GGA-PBEsol run on silicon (100)-(2×1) surface with one OH group and one hydrogen atom per dimer and the groups lined up on one side of the row, band of the symmetric Si-C stretch of CH3 bonded to Si (mixed with the symmetric Si-O stretch of O bonded to two Si; rock of CH3 bonded to Si; one mode per cell) at the reacting site after the step O-H* + SiMe3(NMe2) → O-SiMe3* + HNMe2, 1.2 nm² cell (remark: not checked against measurements; the product may have lower forms) finished: IR intensity per cell with the field normal to the surface = 0.6 km/mol
r²SCAN+rVV10 run on β-Si3N4(0001) covered with NH2 (6.0 nm⁻²) and NH (6.0 nm⁻²), band of the antisymmetric N-H stretch of weakly hydrogen-bonded NH2 bonded to Si (2 modes per cell) at the reacting site before the step N-H* + SiMe3Cl → N-SiMe3* + HCl, 1.5 nm² cell (remark: not checked against measurements) finished: IR intensity per cell with the field normal to the surface = 7.4 km/mol
r²SCAN+rVV10 run on α-cristobalite SiO2(101) with 4.9 single silanols per nm², band of the bend of OH bonded to Si (mixed with the rock of CH3 bonded to N; the highest in wavenumber of 3 such; one mode per cell) at the reacting site after the step O-H* + HfCp(NMe2)3 → O-Hf(C5H5)(NMe2)2* + HNMe2, 1.6 nm² cell (remark: not checked against measurements; the product may have lower forms) finished: IR intensity per cell with the field normal to the surface = 53 km/mol